Crystal & Space group & System & Functional & e²qQ/h for ²⁵Mg [MHz] & Atomic spin population (Voronoi partitioning) [electrons] \\
\hline
rock-salt magnesium oxide & - & Pt incorporated on the Mg sublattice, charge +1, spin 1/2, about D4h symmetry, nucleus: Mg with 6 O at 2.07 to 2.15 Å, 3.01 Å from the atom with the most spin, mean of 8 alike & r2SCAN on HSE06 geometries & 2.33 & -0.002 \\
4H-silicon carbide & - & complex formed by Mg incorporated on the Si sublattice and Ga incorporated on the Si sublattice, 4H polytype, charge 0, spin 3/2, on the hexagonal site of Si and the quasi-cubic site of Si, about Cs symmetry, nucleus: Mg with 4 C at 2.08 to 2.17 Å, part of the defect, 2.08 Å from the atom with the most spin & r2SCAN on HSE06 geometries & -2.39 & 0.136 \\
BN & F-43m & Mg on B's site next to Si on B's site, charge +1, spin 1/2, about Cs symmetry, nucleus: Mg with 4 N at 1.82 to 1.85 Å, part of the defect, 1.84 Å from the atom with the most spin & DD-PBE0 on HSE06 geometries & 12.8 & 0.030 \\